Computed values

Compound, Symmetry, Case, Method, Result
C49 TiSi₂, -, (130) surface, GGA-PBE, surface energy 1.64 J/m²
rhombohedral Pd₂Pt₇Te₈, #160, -, r2SCAN+rVV10, density 11.34 g/cm³; cohesive energy 4.57 eV/atom; states at Fermi level 0.466 per eV per atom
orthorhombic HfP₂, #62, (210) surface, r2SCAN meta-GGA, surface energy 1.18 J/m²
Sr2CaH6, P-62m, -, r2SCAN meta-GGA, magnetic moment 0.00 μB per atom